DFT-r2SCAN gives Bi₂InPd₇ in I4/mmm, No. 139 (remark: metallic, and in good metals electrons carry most of the heat) a bulk/shear modulus ratio of 3.28, a longitudinal acoustic velocity of 3.97 km/s, a transverse speed of sound of 1.85 km/s, an average acoustic velocity of 2.08 km/s, a θ_Debye of 233 K and a minimum lattice contribution to the thermal conductivity of 0.60 W/(m·K).

DFT-r2SCAN gives half-Heusler AlLiSi a bulk/shear modulus ratio of 1.10, a longitudinal acoustic velocity of 8.66 km/s, a transverse speed of sound of 5.55 km/s, an average acoustic velocity of 6.10 km/s, a θ_Debye of 702 K and a minimum lattice contribution to the thermal conductivity of 1.6 W/(m·K).